Simulation summary

## a-ZrO₂ on a-SiO₂, interstitial H (charge +1; 0.9 Å into the amorphous ZrO2 from the interface; nearest its centre are H at 0.0 Å, O at 1.0 Å and O at 2.5 Å) in a stack
PBEsol on HSE06 geometries results
remark: atoms' shifts narrowly missed their lab check; one small model of the interface; includes a wider rearrangement of the stack
initial-state Zr 3d binding-energy shift caused by the defect (one atom 3.7 Å from the defect's centre): 0.16 eV